Calculated properties

We ran transition-state theory on r²SCAN+rVV10 on the reaction [C6H5N]H* + Ru(EtCp)(dmpd) → [C6H5N]Ru(EtCp)* + Hdmpd (Ru(EtCp)(dmpd) = (2,4-dimethylpentadienyl)(ethylcyclopentadienyl)ruthenium) at a full inhibitor layer of aniline (bound by aniline → C6H6N* + ½ H2; 1.9 per nm²) on pristine Ru(0001) (1.57 nm² cell, gas at 10 Pa) (remark: not checked against measurements; with estimated vibrations) and found that its log10 of the net rate per site in s⁻¹ at 150 °C, ignoring competing reactions is -11.7, its log10 of the net rate per site in s⁻¹ at 250 °C, ignoring competing reactions is -9.7 and its log10 of the net rate per site in s⁻¹ at 350 °C, ignoring competing reactions is -8.3. We ran ωB97M-V//r²SCAN+rVV10 on the reaction C4H12NSi* + H2 → C4H13NSi + H* at a full inhibitor layer of bis(dimethylamino)dimethylsilane (bound by SiMe2(NMe2)2 + H* → SiC4H12N* + C2H7N; 2.0 per nm²) on β-Si3N4(0001) with 6.0 × 10¹⁴ cm⁻² OH and 6.0 × 10¹⁴ cm⁻² NH (1.50 nm² cell) (remark: r2SCAN+rVV10 missed its lab check on layers' densities and losses; the slab has a lower form) and found that its activation barrier relative to the adsorbed state is 2.70 eV, its ΔE‡ relative to the separated reactants is 2.66 eV, its ΔE, separated reactants → adsorbed products is 1.16 eV, its net reaction energy with reactants and products at infinite separation is 1.79 eV and its energy required to desorb the gaseous product is 0.63 eV. We ran r²SCAN+rVV10//rev-vdW-DF2 on CH2OH_ads → HCHO_ads + H_ads on silicon-terminated NiSi2(111) (remark: the same calculation in rev-vdW-DF2 missed its lab check) and found that its reaction barrier measured from the adsorbed reactant is 1.08 eV. When a Zn atom (bonded to 4 O; 3.82 Å from the defect) at an O vacancy holding one H (charge -1; as H on metal; the missing O was bonded to 2 In and 1 Ga; nearest metals Ga at 1.6 Å, In at 2.1 Å, In at 2.7 Å, Ga at 3.5 Å and Ga at 3.6 Å) in amorphous InGaZnO4 quenched at 270 K/ps is calculated with DFT (r2SCAN) (remark: not checked against measurements; a learned potential made the glass; it may ionize in a larger cell; metals trap two of the electrons, and in HSE06 such forms are almost never as stable as charge +1; without the cell's charged background, about 0.2 eV higher per unit of positive charge; with the core hole its sign may differ), the initial-state zinc 1s core-electron binding energy minus its mean value in the film without defects is -0.18 eV and the initial-state Zn 1s core-level binding energy shift relative to the same atom in the defect-free structure is 0.10 eV.